{"compound": "silicon (100) surface (2×1) whose dimers each carry one hydrogen atom and one OH group, with all the groups on the same side of the row", "system": "O atom (bonded to Mo; one of 2 alike) of intact adsorbed MoO2Cl2, coverage 0.85 per nm²", "method": "r2SCAN ΔSCF on r2SCAN+rVV10 geometries", "remark": "its lab check passed, but had no case like this; at best metastable, as a reacted form is lower; less sure, as electrons probably drifted into a level that the hole pulls down", "O 1s core-level binding energy (CLBE, from the surface's pre-adsorption vacuum level, aligned to one measured peak) [eV]": 535.19}
{"compound": "Mo(110) with half a monolayer of O adsorbed at three-fold hollows in a (2×1) pattern", "system": "surface Mo atom (bonded to 2 O and 10 Mo, and to Cl of the adsorbate; 1.1 Å below the adsorbate-free surface's top heavy atom; one of 2 alike) beside reacted Cl2 (split into 2 × Cl (on Mo)), coverage 0.89 per nm²", "method": "r2SCAN on r2SCAN+rVV10 geometries", "remark": "other products may be lower", "Bader charge on Mo in the ground state [e]": 0.73, "net Bader charge of the core-ionized molybdenum atom, core-hole charge included [e]": 0.27}
{"compound": "InGaZnO4 (amorphous, low density, 4.75 g/cm³)", "system": "Zn atom (bonded to 4 O; 3.67 Å from the defect) at an O vacancy (charge +2; the missing O was bonded to 1 In and 1 Ga; nearest metals In at 2.4 Å, Ga at 2.5 Å, In at 3.0 Å, Ga at 3.3 Å and Zn at 3.3 Å)", "method": "DFT (r2SCAN)", "remark": "such values missed their lab check; a learned potential made the glass; includes a lasting rearrangement of the glass", "nuclear quadrupole coupling constant C_Q of ⁶⁷Zn [MHz]": 19.0, "quadrupolar asymmetry": 0.39}
{"compound": "CF2 adsorbed on fluorinated monoclinic HfO2(001), with 7.6 bridging F per nm²", "system": "coverage 0.95 per nm², intact", "method": "r2SCAN+rVV10", "remark": "one of several forms of this termination; the surface is metastable, as it has a lower form; at best metastable, as a reacted form is lower in r2SCAN+rVV10", "minimum C-Hf distance between adsorbate C and surface Hf [Å]": 2.21, "minimum C-O distance between adsorbate C and surface O [Å]": 1.47, "largest change in C-F bond length on adsorption [Å]": 0.053}
{"compound": "OH-covered SiO2 (0001) surface (α-quartz model) with 9.7 silanediol-type hydroxyls per nm², counted as OH", "system": "etch step (*O)2Si(OH)2 + HF(g) + NH3(g) → (*O)SiF(OH)2 + *OH + NH3(g) (HF breaking the Si-O back bond, with NH3 as the proton's relay), 1.44 nm² cell", "method": "RPBE//r2SCAN+rVV10", "remark": "r2SCAN+rVV10 missed its lab check on barriers; a lower path may exist", "activation barrier relative to the adsorbed state [eV]": 2.01, "ETS relative to the separated reactants [eV]": 1.25, "activation energy of the reverse reaction, measured from an intermediate [eV]": 0.69}
{"compound": "reaction Ru(EtCp)(dmpd)* + H* → Ru(EtCp)* + Hdmpd* on Ru(0001)", "system": "Hdmpd: 2,4-dimethyl-1,3-pentadiene, dmpd: 2,4-dimethylpentadienyl", "method": "optB88-vdW//rev-vdW-DF2", "remark": "the same calculation in rev-vdW-DF2 missed its lab check; an adsorbed state has a lower form, perhaps behind a barrier; the path may rise further; only an estimate, as no saddle converged", "transition-state energy relative to the separately adsorbed reactants [eV]": 1.10}
{"compound": "C6H10N3O2⁺ dissolved in water", "system": "singlet, protonated at amine N and ring N ×2; ligand, in any protonation state: L-histidinate", "method": "ωB97M-V/SMD//B3LYP-D4 with no outer waters", "orbital energy of the HOMO [eV]": -9.756, "LUMO level (possibly a diffuse orbital) [eV]": 0.871, "implicit-solvent free energy of solvation [kJ mol⁻¹]": -395.0, "dipole moment μ about the centre of mass [D]": 17.59}
{"compound": "a free-standing (0001) film of 6 cation layers cut from α (corundum, R-3c) Al2O3", "system": "indexed on a 4.8 × 4.8 × 13.0 Å cell, bare", "method": "r2SCAN+rVV10", "remark": "not checked against measurements", "surface stress along the 4.75 Å cell edge (tensile positive) [N/m]": -4.46, "diagonal component of the surface stress tensor perpendicular to the 4.75 Å lattice vector (tension taken as positive) [N/m]": -4.45, "abs. shear surface stress (along the 4.75 Å cell axis) [N/m]": 0.00}
{"compound": "near-interface Si dangling bond with three O neighbours in SiO2 on the polar 4H-SiC surfaces", "system": "4.6 Å into the amorphous SiO2 from interface 1, the Si face, (0001), of 4H-SiC against SiO2", "method": "DFT (r2SCAN)", "remark": "one site in one model; shallow levels aren't counted", "lowest-formation-energy charge state with the Fermi level at the valence band edge of 4H-SiC [e]": 1, "q at EF = E_CBM (4H-SiC) [e]": 0.00}